Q: What does r2SCAN meta-GGA give for MnPd$_{4}$Au$_{4}$ [I4/mmm]?
A: The field gradient Vzz (Au) is -7.29 ×10²¹ V/m², the field gradient's asymmetry (Au) is 0.34, the quadrupole coupling size (Au) is 96.4 MHz and the highest NQR line (Au) is 49.2 MHz.

Q: What does HSE06+SOC give for free holes in LaNb$_{3}$O$_{9}$ [P2$_{1}$/m] (remark: The holes are so heavy that they may hop rather than move in bands, which the calculation assumes)?
A: The highest power factor over relaxation time (300 K) is 18 ×10¹⁰ W/(m K² s), the highest power factor over relaxation time (600 K) is 25 ×10¹⁰ W/(m K² s) and the highest power factor over relaxation time (900 K) is 27 ×10¹⁰ W/(m K² s).

Task: estimate the r2SCAN meta-GGA result for PtAu(SO4)2 [C2/m].
Answer: field gradient Vzz (Au) -23.9 ×10²¹ V/m², field gradient's asymmetry (Au) 0.19, quadrupole coupling size (Au) 317 MHz and highest NQR line (Au) 159 MHz

Task: estimate the r2SCAN meta-GGA result for the 197Au Mössbauer parameters of Sc$_{8}$Ru$_{2}$Au [Imm2].
Answer: quadrupole splitting (Au) -1.17 mm/s, field gradient Vzz (Au) -11.0 ×10²¹ V/m² and field gradient's asymmetry (Au) 0.17

Q: What does r2SCAN+SOC give for Zr$_{5}$Fe$_{4}$Rh [P4/mmm]?
A: The magnetic anisotropy constant is 0.020 MJ/m³ and the magnetic anisotropy energy is 0.0052 meV per magnetic atom.

Q: What does r2SCAN meta-GGA give for Au-197 Mossbauer data on LaMgAu₂Ga₂ [#164]?
A: The quadrupole splitting (Au) is 1.55 mm/s, the field gradient Vzz (Au) is 14.6 ×10²¹ V/m² and the field gradient's asymmetry (Au) is 0.00.

Task: estimate the r2SCAN+rVV10 result for Cs$_{2}$HgCdBr$_{6}$ [P2$_{1}$/c].
Answer: quadrupole coupling size (Hg) 119 MHz and highest NQR line (Hg) 62.9 MHz

Task: estimate the r2SCAN meta-GGA result for YbPt$_{3}$Ga$_{2}$ [P6/mmm].
Answer: daylight through a 10 nm film 28 %

Q: What does r2SCAN meta-GGA give for the 193Ir Mössbauer parameters of Sc$_{4}$Ir$_{2}$Pd [R$\bar{3}$m]?
A: The quadrupole splitting (Ir) is -0.05 mm/s.

Task: estimate the r2SCAN with HSE06 band edges result for niobium incorporated on the zirconium sublattice in La$_{4}$Zr$_{3}$O$_{12}$ [P1] (on the 1a site, fractional coordinates 0.72, 0.41, 0.88).
Answer: transition level above valence band (+1/0) 4.17 eV, transition level below conduction band (+1/0) 1.30 eV, transition level above valence band (0/-1) 4.66 eV, transition level below conduction band (0/-1) 0.81 eV, transition level above valence band (-1/-2) 4.76 eV and transition level below conduction band (-1/-2) 0.71 eV

Q: What does r2SCAN meta-GGA give for Yb$_{2}$IrIn$_{8}$ [P4/mmm]?
A: The field gradient Vzz (Ir) is 0.50 ×10²¹ V/m², the field gradient's asymmetry (Ir) is 0.00, the quadrupole coupling size (Ir) is 9.81 MHz and the highest NQR line (Ir) is 4.91 MHz.

Q: What does r2SCAN+rVV10 with HSE06 band edges give for oxygen incorporated on the fluorine sublattice in AgC$_{6}$F$_{5}$ [Cmcm] (8g site at (0.24, 0.4, 0.25), under growth conditions most favorable to the defect)?
A: The formation energy with Fermi level in mid gap is 0.77 eV.